{"formula": "Ag3ZnIn8", "sg": "Pm-3m", "case": "(111) surface, 11.3 Å film", "xc": "HSE06", "remark": "doubtful", "DOS near E_F (about ±0.2 eV) [states/eV per atom]": 0.391}
{"formula": "Fe2Co2PtNi (10-10)", "sg": "P-3m1", "case": "10.5 Å film", "xc": "WC", "DOS near E_F (about ±0.2 eV) [states/eV per atom]": 0.767, "electron spin polarization in an energy window around E_F [%]": -52.49, "highest spin moment of any atom [μB]": 2.888}